tetragonal Rh₂FeHf₃ [P4/mmm, #123]
functional: DFT (PBEsol)
unit-cell parameter a: 3.111 Å
c lattice constant: 10.01 Å
ρ: 13.66 g/cm^3
average nearest-neighbour interatomic distance: 2.744 Å

KNaCdSnS4 [I-4]
functional: r2SCAN meta-GGA
calculated min. direct gap: 2.493 eV

rhombohedral Al₄CuAg₂ [R3m, #160], -3% biaxial strain in the (0001) plane
functional: DFT-LDA
volume: 14.5 Å³/atom

monoclinic ordered AlSn₀.₅Ge₀.₅SbTe₄ [Pm, #6], on the lattice of Sc2SnGeSb2Te8
functional: rev-vdW-DF2
remark: doubtful: the gap is so narrow that the bands may be crossed or inverted
calculated min. direct gap: 0.286 eV